With r²SCAN, we obtain for Zr3CoNiIrAl3 [P-6] a magnetisation of 0.052 T and a spin polarisation at Fermi level of 15 %.
With r2SCAN+U, we obtain for Mg6VO8 [Fm-3m] a magnetisation of 0.079 T.
Calculations on La2ZnGa3 [Fmmm] with r²SCAN yield a magnetisation of 0.028 T and a spin polarisation at Fermi level of 3 %.
Calculations on Ca6PuO8 [Fm-3m] with r²SCAN yield a magnetisation of 0.21 T.
With r2SCAN+U, we obtain for Tl2MgV3F12 [C2/m] a magnetisation of 0.29 T and a spin polarisation at Fermi level of 100 %.
With r2SCAN+rVV10, we obtain for CdPuO2(TeO3)2 [C2/m] a magnetisation of 0.13 T.
With r2SCAN+rVV10, we obtain for KNpGeBr6 [P-31c] a magnetisation of 0.15 T.
With r2SCAN+U, we obtain for RbZnPuF6 [Imma] a magnetisation of 0.40 T.